First-principles data

MgTiIrAl [F-43m, No. 216]; RPA@r2SCAN; formation energy from the elements: -0.7 eV per atom